Relaxed structures from a DFT study of these cases, among others:
- a bilayer of SnSSe (Se-Sn-S from the bottom) on SnSe2 in AbC AcB stacking; sites lettered from the bottom, anions in capitals, strained to a common lattice
- a bilayer of SnSSe (Se-Sn-S from the bottom) on SnSe2 in AbC BaC stacking; sites lettered from the bottom, anions in capitals, strained to a common lattice
- a bilayer of SnSSe (Se-Sn-S from the bottom) on SnSe2 midway between AbC AcB and AbC BaC stacking; sites lettered from the bottom, anions in capitals, strained to a common lattice
- a bilayer of SnSSe (Se-Sn-S from the bottom) on SnSe2 in AbC CbA stacking; sites lettered from the bottom, anions in capitals, strained to a common lattice
- a bilayer of SnSSe (Se-Sn-S from the bottom) on SnSe2 sliding from AbC AcB to AbC BaC stacking; sites lettered from the bottom, anions in capitals, strained to a common lattice
- a bilayer of SnSSe (Se-Sn-S from the bottom) on SnSe2 with its upper layer shifted 1/6 of the cell's long diagonal from AbC CbA stacking; sites lettered from the bottom, anions in capitals, strained to a common lattice
- a bilayer of SnSSe (Se-Sn-S from the bottom) on SnSe2 with its upper layer shifted 5/12 of the cell's long diagonal from AbC CbA stacking; sites lettered from the bottom, anions in capitals, strained to a common lattice
- a bilayer of SnSSe (Se-Sn-S from the bottom) on SnSe2 with its upper layer shifted 7/12 of the cell's long diagonal from AbC CbA stacking; sites lettered from the bottom, anions in capitals, strained to a common lattice

They can include metastable forms, forms that only their symmetry keeps from distorting, and reference structures, such as a clean host or a free molecule. Many lattices were held, and may come from another functional.

A free-standing sheet (1 S, 3 Se and 2 Sn atoms), relaxed in r2SCAN+rVV10:
6
Lattice="3.2687 -1.8872 0 3.2687 1.8872 0 0 0 24" pbc="T T F"
Se 0 0 6.94
Sn 2.179 0 8.534
Se 4.358 0 10.129
Se 4.358 0 14.036
Sn 2.179 0 15.625
S 0 0 17.059

A free-standing sheet (1 S, 3 Se and 2 Sn atoms), relaxed in r2SCAN+rVV10 with the layers' lateral shift held:
6
Lattice="3.2687 -1.8872 0 3.2687 1.8872 0 0 0 24" pbc="T T F"
Se 0.008 0 7.1
Sn 2.183 0 8.694
Se 4.346 0 10.289
Se 5.457 0 13.876
Sn 3.265 0 15.465
S 1.084 0 16.899

A free-standing sheet (1 S, 3 Se and 2 Sn atoms), relaxed in r2SCAN+rVV10:
6
Lattice="3.2687 -1.8872 0 3.2687 1.8872 0 0 0 24" pbc="T T F"
Se 0 0 7.325
Sn 2.179 0 8.919
Se 4.358 0 10.515
Se 0 0 13.651
Sn 4.358 0 15.241
S 2.179 0 16.674

A free-standing sheet (1 S, 3 Se and 2 Sn atoms), relaxed in r2SCAN+rVV10 with the layers' lateral shift held:
6
Lattice="3.2687 -1.8872 0 3.2687 1.8872 0 0 0 24" pbc="T T F"
Se 6.531 0 7.291
Sn 2.176 0 8.884
Se 4.368 0 10.48
Se 0.543 0 13.685
Sn 4.904 0 15.275
S 2.725 0 16.708

A free-standing sheet (1 S, 3 Se and 2 Sn atoms), relaxed in r2SCAN+rVV10 with the layers' lateral shift held:
6
Lattice="3.2687 -1.8872 0 3.2687 1.8872 0 0 0 24" pbc="T T F"
Se 6.533 0 7.254
Sn 2.177 0 8.847
Se 4.365 0 10.443
Se 1.094 0 13.722
Sn 5.447 0 15.311
S 3.266 0 16.746

A free-standing sheet (1 S, 3 Se and 2 Sn atoms), relaxed in r2SCAN+rVV10 with the layers' lateral shift held:
6
Lattice="3.2687 -1.8872 0 3.2687 1.8872 0 0 0 24" pbc="T T F"
Se 0 0 7.277
Sn 2.18 0 8.87
Se 4.358 0 10.466
Se 1.642 0 13.699
Sn 5.99 0 15.288
S 3.809 0 16.723

A free-standing sheet (1 S, 3 Se and 2 Sn atoms), relaxed in r2SCAN+rVV10:
6
Lattice="3.2687 -1.8872 0 3.2687 1.8872 0 0 0 24" pbc="T T F"
Se 0 0 7.314
Sn 2.179 0 8.907
Se 4.358 0 10.502
Se 2.179 0 13.662
Sn 0 0 15.252
S 4.358 0 16.687

A free-standing sheet (1 S, 3 Se and 2 Sn atoms), relaxed in r2SCAN+rVV10 with the layers' lateral shift held:
6
Lattice="3.2687 -1.8872 0 3.2687 1.8872 0 0 0 24" pbc="T T F"
Se 6.532 0 7.096
Sn 2.176 0 8.689
Se 4.367 0 10.284
Se 3.258 0 13.881
Sn 1.093 0 15.47
S 5.455 0 16.904

A free-standing sheet (1 S, 3 Se and 2 Sn atoms), relaxed in rev-vdW-DF2:
6
Lattice="3.288 -1.8983 0 3.288 1.8983 0 0 0 24" pbc="T T F"
Se 0 0 6.944
Sn 2.192 0 8.563
Se 4.384 0 10.183
Se 4.384 0 13.988
Sn 2.192 0 15.601
S 0 0 17.055

A free-standing sheet (1 S, 3 Se and 2 Sn atoms), relaxed in rev-vdW-DF2 with the layers' lateral shift held:
6
Lattice="3.288 -1.8983 0 3.288 1.8983 0 0 0 24" pbc="T T F"
Se 0.013 0 7.118
Sn 2.198 0 8.736
Se 4.366 0 10.358
Se 5.494 0 13.813
Sn 3.283 0 15.427
S 1.087 0 16.882

A free-standing sheet (1 S, 3 Se and 2 Sn atoms), relaxed in rev-vdW-DF2:
6
Lattice="3.288 -1.8983 0 3.288 1.8983 0 0 0 24" pbc="T T F"
Se 0 0 7.378
Sn 2.192 0 8.996
Se 4.384 0 10.62
Se 0 0 13.549
Sn 4.384 0 15.169
S 2.192 0 16.621

A free-standing sheet (1 S, 3 Se and 2 Sn atoms), relaxed in rev-vdW-DF2 with the layers' lateral shift held:
6
Lattice="3.288 -1.8983 0 3.288 1.8983 0 0 0 24" pbc="T T F"
Se 6.564 0 7.334
Sn 2.187 0 8.952
Se 4.401 0 10.576
Se 0.545 0 13.595
Sn 4.934 0 15.213
S 2.741 0 16.665

A free-standing sheet (1 S, 3 Se and 2 Sn atoms), relaxed in rev-vdW-DF2 with the layers' lateral shift held:
6
Lattice="3.288 -1.8983 0 3.288 1.8983 0 0 0 24" pbc="T T F"
Se 6.567 0 7.291
Sn 2.189 0 8.908
Se 4.395 0 10.532
Se 1.103 0 13.638
Sn 5.479 0 15.255
S 3.283 0 16.709

A free-standing sheet (1 S, 3 Se and 2 Sn atoms), relaxed in rev-vdW-DF2 with the layers' lateral shift held:
6
Lattice="3.288 -1.8983 0 3.288 1.8983 0 0 0 24" pbc="T T F"
Se 6.575 0 7.321
Sn 2.193 0 8.938
Se 4.384 0 10.561
Se 1.657 0 13.608
Sn 6.024 0 15.225
S 3.827 0 16.681

A free-standing sheet (1 S, 3 Se and 2 Sn atoms), relaxed in rev-vdW-DF2:
6
Lattice="3.288 -1.8983 0 3.288 1.8983 0 0 0 24" pbc="T T F"
Se 0 0 7.364
Sn 2.192 0 8.98
Se 4.384 0 10.605
Se 2.192 0 13.565
Sn 0 0 15.182
S 4.384 0 16.638

A free-standing sheet (1 S, 3 Se and 2 Sn atoms), relaxed in rev-vdW-DF2 with the layers' lateral shift held:
6
Lattice="3.288 -1.8983 0 3.288 1.8983 0 0 0 24" pbc="T T F"
Se 6.568 0 7.111
Sn 2.188 0 8.729
Se 4.396 0 10.35
Se 3.272 0 13.819
Sn 1.101 0 15.434
S 5.491 0 16.889

A free-standing sheet (1 S, 3 Se and 2 Sn atoms), relaxed in optB86b-vdW:
6
Lattice="3.2817 -1.8947 0 3.2817 1.8947 0 0 0 24" pbc="T T F"
Se 0 0 6.947
Sn 2.188 0 8.565
Se 4.376 0 10.186
Se 4.376 0 13.985
Sn 2.188 0 15.598
S 0 0 17.053

A free-standing sheet (1 S, 3 Se and 2 Sn atoms), relaxed in optB86b-vdW with the layers' lateral shift held:
6
Lattice="3.2817 -1.8947 0 3.2817 1.8947 0 0 0 24" pbc="T T F"
Se 0.013 0 7.117
Sn 2.193 0 8.735
Se 4.357 0 10.357
Se 5.483 0 13.813
Sn 3.277 0 15.428
S 1.085 0 16.883

A free-standing sheet (1 S, 3 Se and 2 Sn atoms), relaxed in optB86b-vdW:
6
Lattice="3.2817 -1.8947 0 3.2817 1.8947 0 0 0 24" pbc="T T F"
Se 0 0 7.372
Sn 2.188 0 8.991
Se 4.376 0 10.614
Se 0 0 13.555
Sn 4.376 0 15.174
S 2.188 0 16.627

A free-standing sheet (1 S, 3 Se and 2 Sn atoms), relaxed in optB86b-vdW with the layers' lateral shift held:
6
Lattice="3.2817 -1.8947 0 3.2817 1.8947 0 0 0 24" pbc="T T F"
Se 6.552 0 7.326
Sn 2.183 0 8.945
Se 4.391 0 10.568
Se 0.544 0 13.602
Sn 4.924 0 15.219
S 2.736 0 16.673

A free-standing sheet (1 S, 3 Se and 2 Sn atoms), relaxed in optB86b-vdW with the layers' lateral shift held:
6
Lattice="3.2817 -1.8947 0 3.2817 1.8947 0 0 0 24" pbc="T T F"
Se 6.555 0 7.286
Sn 2.185 0 8.904
Se 4.387 0 10.528
Se 1.1 0 13.642
Sn 5.468 0 15.259
S 3.277 0 16.714

A free-standing sheet (1 S, 3 Se and 2 Sn atoms), relaxed in optB86b-vdW with the layers' lateral shift held:
6
Lattice="3.2817 -1.8947 0 3.2817 1.8947 0 0 0 24" pbc="T T F"
Se 6.562 0 7.314
Sn 2.189 0 8.931
Se 4.376 0 10.555
Se 1.653 0 13.614
Sn 6.013 0 15.231
S 3.82 0 16.687

A free-standing sheet (1 S, 3 Se and 2 Sn atoms), relaxed in optB86b-vdW:
6
Lattice="3.2817 -1.8947 0 3.2817 1.8947 0 0 0 24" pbc="T T F"
Se 0 0 7.358
Sn 2.188 0 8.975
Se 4.376 0 10.599
Se 2.188 0 13.57
Sn 0 0 15.187
S 4.376 0 16.644

A free-standing sheet (1 S, 3 Se and 2 Sn atoms), relaxed in optB86b-vdW with the layers' lateral shift held:
6
Lattice="3.2817 -1.8947 0 3.2817 1.8947 0 0 0 24" pbc="T T F"
Se 6.556 0 7.109
Sn 2.183 0 8.728
Se 4.388 0 10.349
Se 3.266 0 13.82
Sn 1.099 0 15.435
S 5.48 0 16.891

A free-standing sheet (1 S, 3 Se and 2 Sn atoms), relaxed in LDA:
6
Lattice="3.2324 -1.8662 0 3.2324 1.8662 0 0 0 24" pbc="T T F"
Se 0 0 7.016
Sn 2.155 0 8.612
Se 4.31 0 10.211
Se 4.31 0 13.954
Sn 2.155 0 15.547
S 0 0 16.984

A free-standing sheet (1 S, 3 Se and 2 Sn atoms), relaxed in LDA with the layers' lateral shift held:
6
Lattice="3.2324 -1.8662 0 3.2324 1.8662 0 0 0 24" pbc="T T F"
Se 0.011 0 7.204
Sn 2.16 0 8.801
Se 4.293 0 10.402
Se 5.399 0 13.764
Sn 3.228 0 15.358
S 1.07 0 16.795

A free-standing sheet (1 S, 3 Se and 2 Sn atoms), relaxed in LDA:
6
Lattice="3.2324 -1.8662 0 3.2324 1.8662 0 0 0 24" pbc="T T F"
Se 0 0 7.503
Sn 2.155 0 9.099
Se 4.31 0 10.705
Se 0 0 13.459
Sn 4.31 0 15.062
S 2.155 0 16.496

A free-standing sheet (1 S, 3 Se and 2 Sn atoms), relaxed in LDA with the layers' lateral shift held:
6
Lattice="3.2324 -1.8662 0 3.2324 1.8662 0 0 0 24" pbc="T T F"
Se 6.451 0 7.457
Sn 2.15 0 9.054
Se 4.329 0 10.66
Se 0.536 0 13.505
Sn 4.85 0 15.107
S 2.694 0 16.542

A free-standing sheet (1 S, 3 Se and 2 Sn atoms), relaxed in LDA with the layers' lateral shift held:
6
Lattice="3.2324 -1.8662 0 3.2324 1.8662 0 0 0 24" pbc="T T F"
Se 6.455 0 7.406
Sn 2.152 0 9.002
Se 4.323 0 10.607
Se 1.085 0 13.558
Sn 5.386 0 15.157
S 3.227 0 16.594

A free-standing sheet (1 S, 3 Se and 2 Sn atoms), relaxed in LDA with the layers' lateral shift held:
6
Lattice="3.2324 -1.8662 0 3.2324 1.8662 0 0 0 24" pbc="T T F"
Se 6.463 0 7.441
Sn 2.156 0 9.036
Se 4.311 0 10.642
Se 1.63 0 13.522
Sn 5.922 0 15.122
S 3.761 0 16.56

A free-standing sheet (1 S, 3 Se and 2 Sn atoms), relaxed in LDA:
6
Lattice="3.2324 -1.8662 0 3.2324 1.8662 0 0 0 24" pbc="T T F"
Se 0 0 7.488
Sn 2.155 0 9.082
Se 4.31 0 10.69
Se 2.155 0 13.475
Sn 0 0 15.075
S 4.31 0 16.514

A free-standing sheet (1 S, 3 Se and 2 Sn atoms), relaxed in LDA with the layers' lateral shift held:
6
Lattice="3.2324 -1.8662 0 3.2324 1.8662 0 0 0 24" pbc="T T F"
Se 6.459 0 7.195
Sn 2.151 0 8.791
Se 4.32 0 10.391
Se 3.219 0 13.773
Sn 1.082 0 15.368
S 5.397 0 16.805

A free-standing sheet (1 S, 3 Se and 2 Sn atoms), relaxed in r2SCAN+rVV10 with the layers' lateral shift held:
6
Lattice="3.2687 -1.8872 0 3.2687 1.8872 0 0 0 24" pbc="T T F"
Se 3.265 1.879 7.191
Sn 2.178 -0.004 8.785
Se 4.363 0.012 10.38
Se 1.092 0.46 13.785
Sn 5.447 0.476 15.374
S 3.267 0.48 16.809
